Computed values

At the rev-vdW-DF2 level, the elementary step Si3H8* → SiH3SiH2* + SiH3* on CoSi(100) (Co/Si termination) precovered with 2.6 acetylacetonate per nm² (1.56 nm² cell, acac: acetylacetonate) shows a transition-state Si–Si bond length for the bond being broken of 3.75 Å, a magnitude of the TS imaginary frequency with the slab atoms held fixed of 48 cm-1, a Q_ads^TS (Bader, net) of -0.01 e and a zero-point energy contribution to the forward activation barrier of 0.02 eV.

According to rev-vdW-DF2, the reaction Si2H6* → 2 SiH3* on Si-terminated CoSi2(111) precovered with 3.4 acac per nm² (1.49 nm² cell, acac: acetylacetonate) (remark: the layer has a lower arrangement that the search missed; the barrier may be too high, as the path starts above the reactants' lowest state; the surface itself rearranges; the layer rearranges into a higher form than its reference, and a lower one may exist; the barrier may be too low, as DFT didn't follow the whole path) has a transition-state Si–Si bond length for the bond being broken of 2.81 Å, a magnitude of the TS imaginary frequency with the slab atoms held fixed of 202 cm-1, a Q_ads^TS (Bader, net) of -0.30 e and a zero-point energy contribution to the forward activation barrier of -0.08 eV.